Calculated properties

Ag2TiF6 [P-31m] / DFT-PBEsol / me* 0.71 mₑ
MgTa2O6 [#136], +0.8% axial strain in the [110] direction / MACE-MPA-0+D3(BJ) (machine-learned potential) / wavenumber of the lowest-lying optical phonon at the Brillouin zone centre (negative if imaginary) 31.56 cm^-1
3R-TaS2, -2% axial strain in the [0001] direction / HSE06+D3(BJ) / N(E) within ~0.2 eV of EF 0.584 states/eV per atom / average Fermi velocity 3.518 10⁵ m/s / strain energy Es 2.064 meV per atom / uniaxial normal stress (compression negative) -1.852 GPa
antiperovskite Sr3SnO [#221] / PBE0 / computed electronic band gap 0.85 eV
Lu2Mn3NiGa4 [#21] / MACE-MPA-0 (machine-learned potential) (remark: not the ground state) / E_f -0.35 eV/atom
ordered SnS0.4Te0.6 [#12], with the lattice vectors of Ge5S2Te3 / DFT (LDA) / wavenumber of the lowest-lying optical phonon at the Brillouin zone centre (negative if imaginary) 55.83 cm^-1
Ca2PtO4 [#65] / DFT-PBEsol / vt (polycrystal) 3.021 km s⁻¹ / elastic Debye temperature θD 414.1 K
AuB [#139] / DFT-PBEsol / ρλ figure of merit for basal-plane transport 7.763 10⁻¹⁶ Ω m² / c-axis resistivity scaling figure of merit (ρ0λ) 22.45 10⁻¹⁶ Ω m²